With r²SCAN, we obtain for the (111) surface of YCu4Au (space group F-43m) (ending in 3 Cu over Au and, on the other side, ending in Y over Cu) a mean surface energy of 1.50 J/m² and a mean tensile surface stress averaged over directions of 1.9 N/m.
With r²SCAN, we obtain for the (101) surface of FePd3Pt4 (space group I4/mmm) (ending in half a plane of Pd over Pt, Pd and Pt and, on the other side, ending in half a plane of Pd over Pt and Fe) a mean surface energy of 2.12 J/m² and a mean tensile surface stress averaged over directions of 2.4 N/m.
Calculations on the (11-21) surface of Sc3Ni2RhSn3 (space group P-62m) (outermost layer Rh, subsurface Sn and, on the other side, outermost layer 2 Ni, subsurface 2 Sc) with r²SCAN yield a mean surface energy of 1.27 J/m² and a mean tensile surface stress averaged over directions of 1.2 N/m.
Calculations on the (112) surface of AgCuZnSnTe4 (space group I-4) (outermost layer AgCuZnSn, subsurface 2 Te and, on the other side, outermost layer Te, subsurface Te and 2 Te) with r2SCAN+rVV10 yield a mean surface energy of 0.47 J/m² and a mean tensile surface stress averaged over directions of 0.5 N/m.
Calculations on the (100) surface of half-Heusler HfPdSn (outermost layer HfSn, subsurface Pd and, on the other side, outermost layer Pd, subsurface HfSn) with r²SCAN yield a mean surface energy of 1.83 J/m² and a mean tensile surface stress averaged over directions of 2.1 N/m.
Calculations on the (100) surface of spinel FeSc2S4 (outermost layer a half layer of Fe, subsurface Sc2S4) with r²SCAN yield a mean surface energy of 0.55 J/m² and a mean tensile surface stress averaged over directions of 0.7 N/m.
Calculations on the (021) surface of Ti3SnC (space group Cmcm) (outermost layer Ti, subsurface Ti and, on the other side, outermost layer Sn, subsurface Ti) with r²SCAN yield a mean surface energy of 2.04 J/m² and a mean tensile surface stress averaged over directions of 1.1 N/m.
Calculations on the (001) surface of Y2CuGe6 (space group Amm2) (outermost layer 2 Ge, subsurface 2 Ge and Cu and, on the other side, outermost layer Y, subsurface Ge) with r²SCAN yield a mean surface energy of 1.11 J/m² and a mean tensile surface stress averaged over directions of 0.5 N/m.
With r²SCAN, we obtain for the (211) surface of Y3Ni6Ga2 (space group Im-3m) (ending in Y over Ni (out of 3 Ni), Ni6Ga (out of Ni6Ga2) and 2 Y and, on the other side, ending in Ga (out of Ni6Ga2) over 2 Y, 2 Ni (out of 3 Ni) and 2 Ga) a mean surface energy of 1.69 J/m² and a mean tensile surface stress averaged over directions of 0.9 N/m.
With r²SCAN, we obtain for the (101) surface of CuMg7O8 (space group P4/mmm) (outermost layer Mg2O2, subsurface Mg2O2 and CuMgO2 and, on the other side, outermost layer Mg2O2, subsurface CuMgO2) a mean surface energy of 1.73 J/m² and a mean tensile surface stress averaged over directions of 2.0 N/m.
Calculations on the (001) surface of Ti6InSn (space group Amm2) (outermost layer In, subsurface Ti and, on the other side, outermost layer Sn, subsurface Ti) with r²SCAN yield a mean surface energy of 1.60 J/m² and a mean tensile surface stress averaged over directions of 1.0 N/m.
With r²SCAN, we obtain for the (10-10) surface of Ni3Sn-type Mn3Sn (outermost layer MnSn, subsurface 2 Mn) a mean surface energy of 1.04 J/m² and a mean tensile surface stress averaged over directions of 0.7 N/m.